compound & system & functional & remark & result \\
\hline
O vacancy near the interface of HfO2/SiO2 on Si(001) (model 2) & d = 2.8 Å into a-SiO$_2$ from the second SiO$_2$–HfO$_2$ interface (#3), 2 Si nearest neighbours & r²SCAN & one site in one model; one charge is only metastable; the carrier is trapped on other atoms nearby; its rebonding leaves an atom further out short of a bond; the defect moves or rebonds away from this site; not converged with the cell's size; the same calculation in HSE06 missed its lab check & thermodynamic charge-state transition energy (+1/0) from the top of the silicon valence band -2.27 eV \\
single Si vacancy in the near-interface region of SiO$_2$ on (111)-oriented Si & 0.7 Å on the Si side of interface 2, site with 1 O and 3 Si bonded neighbours & HISS & one site in one model; not converged with the cell's size; the same calculation in HSE06 missed its lab check & thermodynamic charge-state transition energy (+1/0) from the top of the silicon valence band 0.17 eV; thermodynamic charge-state transition energy (0/-1) from the top of the silicon valence band 1.10 eV \\
V_O–F complex near the Si(001)/Si$_4$O$_5$N$_2$ interface & a-Si$_4$O$_5$N$_2$ side of interface 1, d = 1.5 Å & r²SCAN & one site in one model; the passivant doesn't stay bonded at the defect; the same calculation in HSE06 missed its lab check & thermodynamic charge-state transition energy (+1/-1) from the top of the silicon valence band 0.49 eV \\